Computed values

In4SbBi3 [#107] was studied in DFT (PBE), where its total energy with respect to the Pmma configuration with 25% unlike-atom pairs equals 1.476 meV/atom.